Crystal, Space group, Theory, Screened Coulomb interaction parameter μ
Y2Ir2Ge, C2/c, a calculation of the electrons' pair interaction (RPA screening on LDA's bands), 0.30